Computed values

- TaMo2 (space group Fmmm), (110) face, thickness t = 6.6 Å: DFT (PBE) density of states within about 0.2 eV of the Fermi level 1.127 states/eV per atom
- YAuZn4 (space group P6/mmm): DFT (PBE) density of states within about 0.2 eV of the Fermi level 0.397 states/eV per atom
- fcc aluminum, (001) face, thickness t = 8.0 Å: WC (remark: doubtful) density of states within about 0.2 eV of the Fermi level 0.476 states/eV per atom
- BaNa9 (space group P-6m2), (11-20) face, thickness t = 7.8 Å: WC density of states within about 0.2 eV of the Fermi level 0.549 states/eV per atom
- TaW3S8 (space group Cm), sheet, 2 layers: PBE+D3(BJ) density of states within about 0.2 eV of the Fermi level 0.310 states/eV per atom
- NiCuAl2 (space group P4/mmm), (110) surface, 8.3 Å film: DFT-LDA density of states within about 0.2 eV of the Fermi level 0.358 states/eV per atom
- IrSi2 (space group Fm-3m), (111) face, thickness t = 16.4 Å: DFT-LDA density of states within about 0.2 eV of the Fermi level 0.430 states/eV per atom
- B2 ScAg (space group Pm-3m), (110) surface, 7.2 Å film: DFT (PBEsol) density of states within about 0.2 eV of the Fermi level 1.179 states/eV per atom
- In (space group R-3m), (0001) surface, 9.8 Å film: DFT (PBE) density of states within about 0.2 eV of the Fermi level 0.514 states/eV per atom
- orthorhombic MnCoSi (space group Pnma), (010) face, thickness t = 7.2 Å: DFT (PBEsol) density of states within about 0.2 eV of the Fermi level 0.682 states/eV per atom, spin polarisation near the Fermi level -33.46 %, largest spin moment on one atom 3.187 μB
- rock-salt scandium nitride, (110) face, thickness t = 4.7 Å: DFT (PBEsol) density of states within about 0.2 eV of the Fermi level 0.286 states/eV per atom
- ordered W0.5Mo0.5N (space group Imm2): DFT (PBEsol) density of states within about 0.2 eV of the Fermi level 0.516 states/eV per atom, mean Fermi velocity 5.923 10⁵ m/s
- TiSn2Se6 (space group R-3), ultrathin sheet, 1-layer-thick film: DFT (PBE) density of states within about 0.2 eV of the Fermi level 0.344 states/eV per atom
- ordered HfTe1.5S1.5 (space group Pm), ultrathin sheet, 3-layer-thick film: DFT-LDA (remark: doubtful) density of states within about 0.2 eV of the Fermi level 0.163 states/eV per atom
- AgIn2, thin film exposing the (101) face, about 9 Å thick, with gold in place of the outermost indium: PBE+D3(BJ) (remark: doubtful) density of states within about 0.2 eV of the Fermi level 0.406 states/eV per atom
- CeLaTe6 (space group Amm2), ultrathin sheet, 2-layer-thick film: r2SCAN meta-GGA (remark: doubtful) density of states within about 0.2 eV of the Fermi level 0.378 states/eV per atom, spin polarisation near the Fermi level 45.77 %
- VNbN2 (space group P-6m2), (11-20) surface, 8.5 Å film: DFT-LDA density of states within about 0.2 eV of the Fermi level 0.516 states/eV per atom, spin polarisation near the Fermi level -4.21 %, largest spin moment on one atom 0.781 μB
- Fe2As (diiron arsenide) (space group P4/nmm), (001) face, thickness t = 11.6 Å: DFT (PBEsol) (remark: doubtful) density of states within about 0.2 eV of the Fermi level 0.861 states/eV per atom
- fcc nickel hydride, (001) face, thickness t = 9.3 Å: BLYP (remark: doubtful) density of states within about 0.2 eV of the Fermi level 0.568 states/eV per atom
- IrCu (space group R-3m), (11-20) face, thickness t = 4.0 Å: vdW-DF-cx density of states within about 0.2 eV of the Fermi level 1.117 states/eV per atom
- CsCl-type nickel monoaluminide, (110) face, thickness t = 18.2 Å: PW91 density of states within about 0.2 eV of the Fermi level 0.465 states/eV per atom
- CoCu (space group P-6m2), (11-20) face, thickness t = 6.1 Å: DFT (PBEsol) density of states within about 0.2 eV of the Fermi level 1.117 states/eV per atom, spin polarisation near the Fermi level -73.36 %, largest spin moment on one atom 1.821 μB
- CoPdGe (space group P4/nmm), (100) surface, 8.9 Å film: optB88-vdW density of states within about 0.2 eV of the Fermi level 0.993 states/eV per atom, spin polarisation near the Fermi level -47.65 %, largest spin moment on one atom 1.066 μB
- rutile VO2 (space group P42/mnm), (001) surface, 7.0 Å film: DFT (PBEsol) density of states within about 0.2 eV of the Fermi level 0.473 states/eV per atom, spin polarisation near the Fermi level 80.99 %, largest spin moment on one atom 0.679 μB
- FeSe (space group P4/nmm), sheet, 2 layers: DFT (PBEsol) (remark: doubtful) density of states within about 0.2 eV of the Fermi level 0.737 states/eV per atom
- ordered Ta0.5Nb0.5Ru (space group P4/mmm), (110) face, thickness t = 6.4 Å: DFT-LDA density of states within about 0.2 eV of the Fermi level 0.842 states/eV per atom
- Nb4C3 (space group R3m), (11-20) face, thickness t = 6.2 Å: DFT (PBE) density of states within about 0.2 eV of the Fermi level 0.745 states/eV per atom
- Co3Se4 (tricobalt tetraselenide), thin film exposing the (001) face, ca. 11 Å thick: r2SCAN meta-GGA density of states within about 0.2 eV of the Fermi level 0.534 states/eV per atom, spin polarisation near the Fermi level 0.42 %
- ZrTa2C3 (space group P-3m1), (10-10) face, thickness t = 5.5 Å: DFT (PBEsol) density of states within about 0.2 eV of the Fermi level 0.543 states/eV per atom
- fcc rhodium, (111) face, thickness t = 11.1 Å: DFT (PBEsol) density of states within about 0.2 eV of the Fermi level 1.635 states/eV per atom
- rhombohedral bismuth, (0001) face, thickness t = 15.3 Å: DFT (PBE) (remark: doubtful) density of states within about 0.2 eV of the Fermi level 0.134 states/eV per atom
- BaCr2As2 (space group I4/mmm), (101) surface, 11.5 Å film: DFT (PBE) (remark: not the ground state) density of states within about 0.2 eV of the Fermi level 0.660 states/eV per atom, spin polarisation near the Fermi level -15.40 %, largest spin moment on one atom 3.461 μB